crystal; space group; functional; remark; excess enthalpy over a mechanical mixture of R-3m GaS and R-3m GaSe [meV/atom]
ordered GaSe₀.₅S₀.₅; P1; r²SCAN+rVV10; doubtful: it includes the strain energy of another functional's geometry; 3.990